Computed values

Crystal, Symmetry, Case, Functional, Result
CuNi2Si6Tb, Cmcm, "U: 5, valence: 3", "r2SCAN+U, with Tb³⁺ and U = 5 eV", top of the occupied 4f states (r2SCAN+U) -4.1 eV; r2SCAN+U energy of the lowest unoccupied 4f state 2.1 eV
P2Ru2Yb, I4/mmm, "U: 5, valence: 2", "r2SCAN+U, with Yb²⁺ and U = 5 eV", top of the occupied 4f states (r2SCAN+U) -1.0 eV
GdMnOsH6, F-43m, "U: 5, valence: 3", "r2SCAN+U, with Gd³⁺ and U = 5 eV", top of the occupied 4f states (r2SCAN+U) -9.0 eV; r2SCAN+U energy of the lowest unoccupied 4f state 2.8 eV
EuPt4B, P6/mmm, "U: 5, valence: 2", "r2SCAN+U, with Eu²⁺ and U = 5 eV", top of the occupied 4f states (r2SCAN+U) -0.8 eV; r2SCAN+U energy of the lowest unoccupied 4f state 9.3 eV